DFT results

PET-OMAD-S (machine-learned potential) gives the intermetallic BaRhCu2 (11-20) surface (No. 166) (6.4 Å thick layer) a specific surface energy of 1.13 J m⁻². WC gives the intermetallic Sr3Mg2Au3Sn (010) surface (No. 38) (13.5 Å thick layer) (remark: doubtful: it includes the strain energy of another functional's geometry) a specific surface energy of 1.05 J m⁻². PET-OMat-S (machine-learned potential) gives the (11-20) surface of NbW2AlN4 (P3m1) (6.0 Å film) a specific surface energy of 1.22 J m⁻². PET-OMat-S (machine-learned potential) gives the (010) surface of SrAgCrTe3 (P21/m) (8.4 Å film) a specific surface energy of 0.41 J m⁻². HSE06 gives the Nb4SnC2S (11-20) surface (No. 187) (4.9 Å thick layer) (remark: doubtful: it includes the strain energy of another functional's geometry) a specific surface energy of 2.04 J m⁻². LDA gives the Ag2HgGeSSe3 (010) surface (No. 8) (16.6 Å thick layer) (remark: doubtful: it includes the strain energy of another functional's geometry) a specific surface energy of 0.47 J m⁻². HSE06 predicts that the (11-20) surface of AgAuPdSn (P3m1) (7.7 Å film) (remark: doubtful: it includes the strain energy of another functional's geometry) has a specific surface energy of 0.67 J m⁻². r2SCAN+SOC predicts that the (101) surface of Ti3Sb (I4/mcm) (4.6 Å film) (remark: doubtful: it includes the strain energy of another functional's geometry) has a specific surface energy of 1.44 J m⁻². r2SCAN gives the (11-20) surface of PdAuCuSn2 (P3m1) (4.4 Å film) a specific surface energy of 0.65 J m⁻². MACE-MPA-0 (machine-learned potential) gives the Cs2IrCl4Br2 (100) surface (No. 139) (11.1 Å thick layer) a specific surface energy of 0.10 J m⁻². HSE06 gives the (10-10) surface of Ti2Ge (P-62m) (6.0 Å film) (remark: doubtful: it includes the strain energy of another functional's geometry) a specific surface energy of 2.43 J m⁻². r2SCAN+SOC predicts that the (001) surface of YAgS2 (P-421m) (12.2 Å film) has a specific surface energy of 0.63 J m⁻². r2SCAN gives the intermetallic YScRuAg (110) surface (No. 99) (7.0 Å thick layer) a specific surface energy of 1.39 J m⁻². PBEsol gives the (001) face of CaPdAs2 (calcium palladium arsenide) (No. 63) (9.3 Å thick layer) a specific surface energy of 0.76 J m⁻². In the lab, the (110) surface of ZnTe (F-43m) shows a surface energy of 0.56 J/m² ((110) face, fracture energy, fracture experiments). LAK gives the (110) surface of ZnTe (F-43m) (4.3 Å film) (remark: doubtful: it includes the strain energy of another functional's geometry) a specific surface energy of 0.25 J m⁻². PET-OMat-S (machine-learned potential) predicts that the intermetallic Mg3RuRh2Sn3 (10-10) surface (No. 189) (6.5 Å thick layer) has a specific surface energy of 1.15 J m⁻².